When one zinc atom on an unsupported 1H-WSe$_2$ monolayer with a pair of selenium vacancies stacked directly above one another in the two faces (at its adsorption site) is calculated with r²SCAN+rVV10, the Bader charge of Zn is 0.17 e, the Hirshfeld moment of Zn is 0.63 μB, the net spin moment is 2 μB and the shortest Zn-W distance is 2.80 Å.